Computed values

Compound  Symmetry  Theory  c44 [GPa]
rhombohedral BAlAsSb  R3m  PET-OMat-S (machine-learned potential)  44.68